Computed values

Task: estimate the r²SCAN+U result for Nb2VO4 (space group Cm).
Answer: net spin moment 0.0 μB/atom

Q: What does the Bethe-Salpeter equation (on r²SCAN's bands) give for Y₄CoAl₃W₄O₂₄ (space group P1, triclinic)?
A: The BSE-calculated electron–hole binding energy of the lowest-lying spin-singlet exciton is 1.675 eV, the energy of the first non-dark singlet exciton relative to the lowest singlet is 1219 meV and the singlet–triplet exchange splitting of the lowest exciton is 629.5 meV.

Task: estimate the r²SCAN result for the (0 1 0) face of Ta₃Re₂B₂ (space group Cmmm, orthorhombic).
Answer: surface formation energy 3.5 J m-2

Q: What does r²SCAN give for Ba₂HfTiO₆ (space group P4/mmm, tetragonal)?
A: The computed band-gap energy is 2.2 eV.
As measured, BaHf0.5Ti0.5O3 (alloy, amorphous) has an optical gap of 4.6 eV (film, direct allowed transition fit, spectroscopic ellipsometry).

Task: estimate the r²SCAN+U result for FeCrF₆ (space group P312, trigonal).
Answer: shear modulus 50 GPa and tensile modulus 124 GPa

Task: estimate the r²SCAN with the coupling to phonons result for NdRhGe₃ (space group I4mm, tetragonal).
Answer: linear specific heat coefficient at the r2SCAN level 5.21 mJ/(mol K²)

Q: What does PBEsol give for Th4Ru7As6 (space group Im-3m)?
A: The E_f is -0.8 eV/atom.

Task: estimate the HSE06 result for NaSrLaZn₃O₆ (space group P1, triclinic).
Answer: computed smallest direct gap 4.01 eV